compound & system & method & widening of the opening (mean in-plane move of the nearest atoms away from the guest) [Å] & largest displacement of an atom of the sheet [Å] & deformation energy of the sheet [eV] & net spin moment [μB] \\
\hline
one HF molecule on free-standing graphene with a divacancy whose 4 rim atoms are replaced by O & at the transition state for passing through & r2SCAN+rVV10 & 0.13 & 0.81 & 1.59 & 0.00 \\
single NO molecule on pristine unsupported hexagonal BL SiO2 & TS geometry for crossing the membrane & r2SCAN+rVV10 & 0.03 & 0.08 & 0.05 & 1 \\